First-principles data

r²SCAN+D3(BJ) predicts that ordered In0.25Ga0.75Se (R3m) has an energy of formation of -0.65 eV per atom.

DFT (PBEsol) predicts that Ti6MoWFe4 (I4/mmm) has an energy of formation of -0.28 eV per atom.

DFT (r2SCAN) predicts that Ni3In4Sn (P4mm) has an energy of formation of -0.06 eV per atom.

DFT (PBEsol) gives Zn2OCl2 (Fddd) an energy of formation of -1.17 eV per atom.

DFT (r2SCAN) gives Sr4Ni3PtIn4 (Pm) an energy of formation of -0.42 eV per atom.

SevenNet-0 (machine-learned potential) predicts that GeSi3 (P-4m2) has an energy of formation of 0.00 eV per atom.

MACE-MPA-0 (machine-learned potential) gives SrZnGe2O6 (R-3) an energy of formation of -2.04 eV per atom.

vdW-DF2 gives MgRh4Al3 (Cmmm) (remark: doubtful: it includes the strain energy of another functional's geometry) an energy of formation of -0.95 eV per atom.